Calculations on C15 Ni₂Hf [Fd-3m] (geometry optimized at the r²SCAN level) with HSE06 + Boltzmann transport with a constant mean free path (remark: the same calculation in r2SCAN missed its lab check; the mean Hall coefficient's sign depends on the scattering that is assumed) yield an ordinary low-field Hall coefficient R_H at 295 K (negative for electrons) of 3.79 ×10⁻¹⁰ m³/C.

With PBEsol + Boltzmann transport with a constant relaxation time, we obtain for Pt₂YSi [Pnma] (r2SCAN-relaxed structure, c < b < a) (remark: the same calculation in r2SCAN missed its lab check on Hall coefficients for a constant mean free path) an ordinary low-field Hall coefficient R_H for B ∥ a at 295 K (negative for electrons) of -5.67 ×10⁻¹⁰ m³/C, an ordinary low-field Hall coefficient R_H for B ∥ b at 295 K (negative for electrons) of -4.11 ×10⁻¹⁰ m³/C, a low-field ordinary Hall coefficient R_H at 295 K for B ∥ c of -5.05 ×10⁻¹⁰ m³/C and a direction-averaged ordinary low-field Hall coefficient R_H at 295 K (negative for electrons) of -4.94 ×10⁻¹⁰ m³/C.

With HSE06 + Boltzmann transport with a constant mean free path, we obtain for Co4SnSb12 [Im-3] (r2SCAN structure) (remark: the same calculation in r2SCAN missed its lab check) an ordinary low-field Hall coefficient R_H at 295 K (negative for electrons) of -3.75 ×10⁻¹⁰ m³/C.

Calculations on La₄As₃ [I-43d] (geometry optimized at the r²SCAN level) with r²SCAN + Boltzmann transport with a constant relaxation time (remark: this method missed its lab check on Hall coefficients for a constant mean free path; without dispersion, so weakly bound layers or chains may lie too far apart; the mean Hall coefficient's sign depends on the scattering that is assumed) yield an ordinary low-field Hall coefficient R_H at 295 K (negative for electrons) of 2.72 ×10⁻¹⁰ m³/C.

Calculations on SrNi5P3 [Cmcm] (r2SCAN structure, axes a < c < b) with r²SCAN + Boltzmann transport with a constant relaxation time (remark: this method missed its lab check on Hall coefficients for a constant mean free path; a component's sign depends on the scattering that is assumed) yield an ordinary low-field Hall coefficient R_H for B ∥ a at 295 K (negative for electrons) of 3.97 ×10⁻¹⁰ m³/C, an ordinary low-field Hall coefficient R_H for B ∥ b at 295 K (negative for electrons) of 0.079 ×10⁻¹⁰ m³/C, a low-field ordinary Hall coefficient R_H at 295 K for B ∥ c of 3.32 ×10⁻¹⁰ m³/C and a direction-averaged ordinary low-field Hall coefficient R_H at 295 K (negative for electrons) of 2.46 ×10⁻¹⁰ m³/C.

Calculations on InCuPt₂ [P4/mmm] with r²SCAN + Boltzmann transport with electron-phonon scattering (remark: this method missed its lab check on Hall coefficients for a constant mean free path) yield an ordinary low-field Hall coefficient R_H for B ∥ a at 295 K (negative for electrons) of 2.80 ×10⁻¹⁰ m³/C, a low-field ordinary Hall coefficient R_H at 295 K for B ∥ c of 7.86 ×10⁻¹⁰ m³/C, a direction-averaged ordinary low-field Hall coefficient R_H at 295 K (negative for electrons) of 4.49 ×10⁻¹⁰ m³/C and a 295 K Hall mobility calculated from directional means (phonon scattering only) of 62 cm² V⁻¹ s⁻¹.

With PBEsol + Boltzmann transport with a constant mean free path, we obtain for IrLi [P-6m2] (geometry optimized at the r²SCAN level) (remark: the same calculation in r2SCAN missed its lab check; so anisotropic that a polycrystal's value can lie far from the mean; numerically unsure, as it hardly conducts in one direction) an ordinary low-field Hall coefficient R_H for B ∥ a at 295 K (negative for electrons) of 1.10 ×10⁻¹⁰ m³/C, a low-field ordinary Hall coefficient R_H at 295 K for B ∥ c of 1.09 ×10⁻¹⁰ m³/C and a direction-averaged ordinary low-field Hall coefficient R_H at 295 K (negative for electrons) of 1.10 ×10⁻¹⁰ m³/C.

With r²SCAN + Boltzmann transport with a constant relaxation time, we obtain for D022-TiGa3 [I4/mmm] (r2SCAN structure) (remark: this method missed its lab check on Hall coefficients for a constant mean free path; a component's sign depends on the scattering that is assumed) an ordinary low-field Hall coefficient R_H for B ∥ a at 295 K (negative for electrons) of -0.595 ×10⁻¹⁰ m³/C, a low-field ordinary Hall coefficient R_H at 295 K for B ∥ c of 1.06 ×10⁻¹⁰ m³/C and a direction-averaged ordinary low-field Hall coefficient R_H at 295 K (negative for electrons) of -0.043 ×10⁻¹⁰ m³/C.

Calculations on HgBa [Pm-3m] with RPBE + Boltzmann transport with electron-phonon scattering (remark: the same calculation in r2SCAN missed its lab check on Hall coefficients for a constant mean free path) yield an ordinary low-field Hall coefficient R_H at 295 K (negative for electrons) of 1.42 ×10⁻¹⁰ m³/C and a phonon-limited μ_H(295 K) of 5.5 cm² V⁻¹ s⁻¹.

Calculations on NiMoP [P-62m] (geometry optimized at the r²SCAN level) with LAK + Boltzmann transport with a constant relaxation time (remark: the same calculation in r2SCAN missed its lab check on Hall coefficients for a constant mean free path) yield an ordinary low-field Hall coefficient R_H for B ∥ a at 295 K (negative for electrons) of -10.4 ×10⁻¹⁰ m³/C, a low-field ordinary Hall coefficient R_H at 295 K for B ∥ c of -10.2 ×10⁻¹⁰ m³/C and a direction-averaged ordinary low-field Hall coefficient R_H at 295 K (negative for electrons) of -10.4 ×10⁻¹⁰ m³/C.

With r²SCAN + Boltzmann transport with a constant relaxation time, we obtain for BaGe [Cmcm] (relaxed using the r2SCAN functional, c the shortest axis and b the longest) (remark: this method missed its lab check on Hall coefficients for a constant mean free path; the mean Hall coefficient's sign depends on the scattering that is assumed; so anisotropic that a polycrystal's value can lie far from the mean) an ordinary low-field Hall coefficient R_H for B ∥ a at 295 K (negative for electrons) of 5.79 ×10⁻¹⁰ m³/C, an ordinary low-field Hall coefficient R_H for B ∥ b at 295 K (negative for electrons) of 36.3 ×10⁻¹⁰ m³/C, a low-field ordinary Hall coefficient R_H at 295 K for B ∥ c of -23.8 ×10⁻¹⁰ m³/C and a direction-averaged ordinary low-field Hall coefficient R_H at 295 K (negative for electrons) of 6.09 ×10⁻¹⁰ m³/C.

Calculations on PbPd₂Lu₂ [P4/mbm] (geometry optimized at the r²SCAN level) with PBEsol + Boltzmann transport with a constant mean free path (remark: the same calculation in r2SCAN missed its lab check) yield an ordinary low-field Hall coefficient R_H for B ∥ a at 295 K (negative for electrons) of 0.336 ×10⁻¹⁰ m³/C, a low-field ordinary Hall coefficient R_H at 295 K for B ∥ c of 0.449 ×10⁻¹⁰ m³/C and a direction-averaged ordinary low-field Hall coefficient R_H at 295 K (negative for electrons) of 0.373 ×10⁻¹⁰ m³/C.

Calculations on GaPtLu [Pnma] (at the r2SCAN equilibrium geometry, lattice constants ordered b < a < c) with PBEsol + Boltzmann transport with a constant mean free path (remark: the same calculation in r2SCAN missed its lab check; a component's sign depends on the scattering that is assumed; so anisotropic that a polycrystal's value can lie far from the mean) yield an ordinary low-field Hall coefficient R_H for B ∥ a at 295 K (negative for electrons) of 2.01 ×10⁻¹⁰ m³/C, an ordinary low-field Hall coefficient R_H for B ∥ b at 295 K (negative for electrons) of -0.106 ×10⁻¹⁰ m³/C, a low-field ordinary Hall coefficient R_H at 295 K for B ∥ c of -0.742 ×10⁻¹⁰ m³/C and a direction-averaged ordinary low-field Hall coefficient R_H at 295 K (negative for electrons) of 0.387 ×10⁻¹⁰ m³/C.

Calculations on HfSiTe [P4/nmm] (r2SCAN structure) with LAK + Boltzmann transport with a constant relaxation time (remark: the same calculation in r2SCAN missed its lab check on Hall coefficients for a constant mean free path; without dispersion, so weakly bound layers or chains may lie too far apart; so anisotropic that a polycrystal's value can lie far from the mean) yield an ordinary low-field Hall coefficient R_H for B ∥ a at 295 K (negative for electrons) of -0.517 ×10⁻¹⁰ m³/C, a low-field ordinary Hall coefficient R_H at 295 K for B ∥ c of 0.867 ×10⁻¹⁰ m³/C and a direction-averaged ordinary low-field Hall coefficient R_H at 295 K (negative for electrons) of -0.056 ×10⁻¹⁰ m³/C.

Calculations on B2 HgLu (geometry optimized at the r²SCAN level) with PBEsol + Boltzmann transport with a constant mean free path (remark: the same calculation in r2SCAN missed its lab check) yield an ordinary low-field Hall coefficient R_H at 295 K (negative for electrons) of 1.07 ×10⁻¹⁰ m³/C.

Calculations on B2 CaCd [Pm-3m] (r2SCAN structure) with HSE06 + Boltzmann transport with a constant mean free path (remark: the same calculation in r2SCAN missed its lab check) yield an ordinary low-field Hall coefficient R_H at 295 K (negative for electrons) of 0.383 ×10⁻¹⁰ m³/C.

Calculations on Cd₂Sr [Imma] (crystal structure from r²SCAN, cell edges a, b, c in order of increasing length) with HSE06 + Boltzmann transport with a constant relaxation time (remark: the same calculation in r2SCAN missed its lab check on Hall coefficients for a constant mean free path) yield an ordinary low-field Hall coefficient R_H for B ∥ a at 295 K (negative for electrons) of -2.17 ×10⁻¹⁰ m³/C, an ordinary low-field Hall coefficient R_H for B ∥ b at 295 K (negative for electrons) of 5.62 ×10⁻¹⁰ m³/C, a low-field ordinary Hall coefficient R_H at 295 K for B ∥ c of 2.05 ×10⁻¹⁰ m³/C and a direction-averaged ordinary low-field Hall coefficient R_H at 295 K (negative for electrons) of 1.84 ×10⁻¹⁰ m³/C.

Calculations on La3Al [Pm-3m] (r2SCAN structure) with LAK + Boltzmann transport with a constant mean free path (remark: the same calculation in r2SCAN missed its lab check; the lattice has imaginary phonons at 295 K in one or more functionals) yield an ordinary low-field Hall coefficient R_H at 295 K (negative for electrons) of -1.07 ×10⁻¹⁰ m³/C.

With r²SCAN + Boltzmann transport with a constant relaxation time, we obtain for D022 Ni₃Ta (geometry optimized at the r²SCAN level) (remark: this method missed its lab check on Hall coefficients for a constant mean free path) an ordinary low-field Hall coefficient R_H for B ∥ a at 295 K (negative for electrons) of 1.58 ×10⁻¹⁰ m³/C, a low-field ordinary Hall coefficient R_H at 295 K for B ∥ c of 3.17 ×10⁻¹⁰ m³/C and a direction-averaged ordinary low-field Hall coefficient R_H at 295 K (negative for electrons) of 2.11 ×10⁻¹⁰ m³/C.

Calculations on C14 MoBe2 [P63/mmc] (r2SCAN structure) with LAK + Boltzmann transport with a constant mean free path (remark: the same calculation in r2SCAN missed its lab check; the mean Hall coefficient's sign depends on the scattering that is assumed) yield an ordinary low-field Hall coefficient R_H for B ∥ a at 295 K (negative for electrons) of 1.69 ×10⁻¹⁰ m³/C, a low-field ordinary Hall coefficient R_H at 295 K for B ∥ c of 4.15 ×10⁻¹⁰ m³/C and a direction-averaged ordinary low-field Hall coefficient R_H at 295 K (negative for electrons) of 2.51 ×10⁻¹⁰ m³/C.

Calculations on PbNiLu [P-62m] (geometry optimized at the r²SCAN level) with r²SCAN + Boltzmann transport with a constant relaxation time (remark: this method missed its lab check on Hall coefficients for a constant mean free path; so anisotropic that a polycrystal's value can lie far from the mean) yield an ordinary low-field Hall coefficient R_H for B ∥ a at 295 K (negative for electrons) of 2.43 ×10⁻¹⁰ m³/C, a low-field ordinary Hall coefficient R_H at 295 K for B ∥ c of 45.0 ×10⁻¹⁰ m³/C and a direction-averaged ordinary low-field Hall coefficient R_H at 295 K (negative for electrons) of 16.6 ×10⁻¹⁰ m³/C.

Calculations on Rh₇La₂ [R-3m] (geometry optimized at the r²SCAN level) with r²SCAN with spin–orbit coupling + Boltzmann transport with a constant relaxation time (remark: the same calculation in r2SCAN missed its lab check on Hall coefficients for a constant mean free path; so anisotropic that a polycrystal's value can lie far from the mean) yield an ordinary low-field Hall coefficient R_H for B ∥ a at 295 K (negative for electrons) of 0.904 ×10⁻¹⁰ m³/C, a low-field ordinary Hall coefficient R_H at 295 K for B ∥ c of 1.96 ×10⁻¹⁰ m³/C and a direction-averaged ordinary low-field Hall coefficient R_H at 295 K (negative for electrons) of 1.25 ×10⁻¹⁰ m³/C.

Calculations on ZrRuP [Pnma] (r2SCAN structure, axes b < a < c) with r²SCAN with spin–orbit coupling + Boltzmann transport with a constant mean free path (remark: the same calculation in r2SCAN missed its lab check) yield an ordinary low-field Hall coefficient R_H for B ∥ a at 295 K (negative for electrons) of -1.07 ×10⁻¹⁰ m³/C, an ordinary low-field Hall coefficient R_H for B ∥ b at 295 K (negative for electrons) of 0.499 ×10⁻¹⁰ m³/C, a low-field ordinary Hall coefficient R_H at 295 K for B ∥ c of -0.169 ×10⁻¹⁰ m³/C and a direction-averaged ordinary low-field Hall coefficient R_H at 295 K (negative for electrons) of -0.249 ×10⁻¹⁰ m³/C.

With PBEsol + Boltzmann transport with a constant mean free path, we obtain for Heusler AlScPd₂ [Fm-3m] (geometry optimized at the r²SCAN level) (remark: the same calculation in r2SCAN missed its lab check; the lattice has imaginary phonons at 295 K in one or more functionals) an ordinary low-field Hall coefficient R_H at 295 K (negative for electrons) of 1.46 ×10⁻¹⁰ m³/C.

Calculations on CuSr [P6₃/mmc] (geometry optimized at the r²SCAN level) with PBEsol + Boltzmann transport with a constant relaxation time (remark: the same calculation in r2SCAN missed its lab check on Hall coefficients for a constant mean free path; without dispersion, so weakly bound layers or chains may lie too far apart) yield an ordinary low-field Hall coefficient R_H for B ∥ a at 295 K (negative for electrons) of -3.28 ×10⁻¹⁰ m³/C, a low-field ordinary Hall coefficient R_H at 295 K for B ∥ c of 1.91 ×10⁻¹⁰ m³/C and a direction-averaged ordinary low-field Hall coefficient R_H at 295 K (negative for electrons) of -1.55 ×10⁻¹⁰ m³/C.

With r²SCAN + Boltzmann transport with a constant relaxation time, we obtain for Nb₂Se₃ [P2₁/m] (at the r2SCAN equilibrium geometry, lattice constants ordered b < a < c) (remark: this method missed its lab check on Hall coefficients for a constant mean free path; a component's sign depends on the scattering that is assumed; so anisotropic that a polycrystal's value can lie far from the mean) a direction-averaged ordinary low-field Hall coefficient R_H at 295 K (negative for electrons) of 5.13 ×10⁻¹⁰ m³/C.

With r²SCAN with spin–orbit coupling + Boltzmann transport with a constant relaxation time, we obtain for YRhIn [P-62m] (r2SCAN structure) (remark: the same calculation in r2SCAN missed its lab check on Hall coefficients for a constant mean free path; so anisotropic that a polycrystal's value can lie far from the mean) an ordinary low-field Hall coefficient R_H for B ∥ a at 295 K (negative for electrons) of -0.768 ×10⁻¹⁰ m³/C, a low-field ordinary Hall coefficient R_H at 295 K for B ∥ c of -8.91 ×10⁻¹⁰ m³/C and a direction-averaged ordinary low-field Hall coefficient R_H at 295 K (negative for electrons) of -3.48 ×10⁻¹⁰ m³/C.

Calculations on La3ZrSb5 [P63/mcm] (r2SCAN structure) with r²SCAN with spin–orbit coupling + Boltzmann transport with a constant mean free path (remark: the same calculation in r2SCAN missed its lab check; without dispersion, so weakly bound layers or chains may lie too far apart; may not be converged; so anisotropic that a polycrystal's value can lie far from the mean) yield an ordinary low-field Hall coefficient R_H for B ∥ a at 295 K (negative for electrons) of 6.91 ×10⁻¹⁰ m³/C, a low-field ordinary Hall coefficient R_H at 295 K for B ∥ c of 8.65 ×10⁻¹⁰ m³/C and a direction-averaged ordinary low-field Hall coefficient R_H at 295 K (negative for electrons) of 7.49 ×10⁻¹⁰ m³/C.

Calculations on Al₂NiLu [Cmcm] (geometry optimized at the r²SCAN level, axis convention a < c < b) with LAK + Boltzmann transport with a constant relaxation time (remark: the same calculation in r2SCAN missed its lab check on Hall coefficients for a constant mean free path; a component's sign depends on the scattering that is assumed; so anisotropic that a polycrystal's value can lie far from the mean) yield an ordinary low-field Hall coefficient R_H for B ∥ a at 295 K (negative for electrons) of 0.028 ×10⁻¹⁰ m³/C, an ordinary low-field Hall coefficient R_H for B ∥ b at 295 K (negative for electrons) of 2.25 ×10⁻¹⁰ m³/C, a low-field ordinary Hall coefficient R_H at 295 K for B ∥ c of 3.01 ×10⁻¹⁰ m³/C and a direction-averaged ordinary low-field Hall coefficient R_H at 295 K (negative for electrons) of 1.76 ×10⁻¹⁰ m³/C.

Calculations on PbSc₃C [Pm-3m] (geometry optimized at the r²SCAN level) with LAK + Boltzmann transport with a constant mean free path (remark: the same calculation in r2SCAN missed its lab check) yield an ordinary low-field Hall coefficient R_H at 295 K (negative for electrons) of -3.96 ×10⁻¹⁰ m³/C.

Calculations on SnNiLu [Pnma] (at the r2SCAN equilibrium geometry, lattice constants ordered b < a < c) with r²SCAN + Boltzmann transport with a constant mean free path (remark: this method missed its lab check) yield an ordinary low-field Hall coefficient R_H for B ∥ a at 295 K (negative for electrons) of 4.81 ×10⁻¹⁰ m³/C, an ordinary low-field Hall coefficient R_H for B ∥ b at 295 K (negative for electrons) of -0.077 ×10⁻¹⁰ m³/C, a low-field ordinary Hall coefficient R_H at 295 K for B ∥ c of 2.17 ×10⁻¹⁰ m³/C and a direction-averaged ordinary low-field Hall coefficient R_H at 295 K (negative for electrons) of 2.30 ×10⁻¹⁰ m³/C.

With HSE06 + Boltzmann transport with a constant relaxation time, we obtain for PtPb [P63/mmc] (r2SCAN structure) (remark: the same calculation in r2SCAN missed its lab check on Hall coefficients for a constant mean free path; the mean Hall coefficient's sign depends on the scattering that is assumed) an ordinary low-field Hall coefficient R_H for B ∥ a at 295 K (negative for electrons) of -0.010 ×10⁻¹⁰ m³/C, a low-field ordinary Hall coefficient R_H at 295 K for B ∥ c of 0.103 ×10⁻¹⁰ m³/C and a direction-averaged ordinary low-field Hall coefficient R_H at 295 K (negative for electrons) of 0.027 ×10⁻¹⁰ m³/C.